AgCdAsS3 (space group Cc, #9) by DFT-PBEsol -> mean electron effective mass 0.41 m_e
KLaSiCO6 (space group Pmn21, #31) by PBE+D3(BJ) -> mean electron effective mass 0.62 m_e
ordered Sn0.25Ge0.25Si0.5O2 (space group P-1, #2) by DFT-PBEsol -> mean electron effective mass 0.31 m_e
SnPtSSe3 (space group Pm, #6) by GLLB-SC (remark: doubtful) -> mean electron effective mass 0.38 m_e
YInSi2O7 (space group C2, #5) by revPBE -> mean electron effective mass 0.49 m_e
3R-WS2 (space group R3m, #160), sheet, number of layers: 1 by GLLB-SC -> mean electron effective mass 0.31 m_e
BN (space group P-6m2, #187), sheet, number of layers: 1 by DFT-PBE -> mean electron effective mass 0.82 m_e
CsRb3Na2O6 (space group Pmm2) by DFT-r2SCAN -> mean electron effective mass 1.64 m_e
MgZn4CdO6 (space group P3m1, #156) by DFT-PBE -> mean electron effective mass 0.15 m_e
Tl2O (space group R-3m), sheet, 4 layers by DFT-r2SCAN -> mean electron effective mass 0.34 m_e
In3P2As (space group Pm) by DFT-PBE (remark: doubtful: the gap is so narrow that the bands may be inverted) -> mean electron effective mass 0.02 m_e
BiSbSTe2 (space group R3m, #160), sheet, thickness of 2 layers by PBE+D3(BJ) -> mean electron effective mass 0.11 m_e
ordered BeTe0.25Se0.75 (space group P-43m, #215) by GLLB-SC -> mean electron effective mass 0.33 m_e
ordered Sn0.5Ge0.5Se (space group Pmc21, #26), sheet, thickness of 3 layers by rev-vdW-DF2 -> mean electron effective mass 0.47 m_e
Ba2SrHf2TiO9 (space group Cmmm, #65) by DFT-r2SCAN (remark: doubtful: the result may have an error that comes from the set-up or the analysis) -> mean electron effective mass 1.08 m_e
ordered In0.5AlGa0.5O3 (space group Cm, #8) by DFT-PBEsol -> mean electron effective mass 0.29 m_e
BiSbSe2Te (space group C2/m, #12), sheet, thickness of 2 layers by PBEsol+D3 -> mean electron effective mass 0.10 m_e
AlCl3 (space group C2/m, #12), sheet, thickness of 4 layers by r2SCAN+D4 -> mean electron effective mass 1.10 m_e
LuSc5Ta2O14 (space group C2, #5) by WC (remark: doubtful) -> mean electron effective mass 2.07 m_e
InScO3 (space group R3c) by DFT-PBE -> mean electron effective mass 0.40 m_e
Y4Hf3ZrO14 (space group R-3m) by PW91 -> mean electron effective mass 0.68 m_e
CaPbHfTiO6 (space group I-4, #82) by LDA+U (remark: doubtful) -> mean electron effective mass 1.06 m_e
ordered KI0.75Cl0.25 (space group Im-3m, #229) by WC -> mean electron effective mass 0.31 m_e
ordered InSe0.5S0.5 (space group P63mc, #186) by DFT (LDA) -> mean electron effective mass 0.08 m_e
ordered Al0.5In1.5PO5 (space group P1, #1) by DFT-PBEsol (remark: doubtful) -> mean electron effective mass 1.06 m_e
ordered Sc0.375In0.375Al0.125Ga0.125N (space group Cm, #8) by DFT (LDA) -> mean electron effective mass 0.44 m_e
CdSnO3 (space group C2/m, #12) by DFT-PBE -> mean electron effective mass 0.20 m_e
CsRbRe2N4F4 (space group C2) by DFT-PBEsol (remark: doubtful) -> mean electron effective mass 0.48 m_e
ordered Al0.75Ga0.25Sb0.75As0.25 (space group R3m, #160) by DFT-PBEsol (remark: doubtful: the gap is so narrow that the bands may be inverted) -> mean electron effective mass 0.12 m_e
ordered ZnIn0.5Al1.5O4 (space group Cm, #8) by DFT-r2SCAN -> mean electron effective mass 0.31 m_e
Zr3SnSi4S2O14 (space group Pm, #6) by DFT-PBE -> mean electron effective mass 0.77 m_e
ordered Sn0.5Ge0.5S2 (space group I41/a, #88), sheet, number of layers: 1 by DFT (LDA) -> mean electron effective mass 0.30 m_e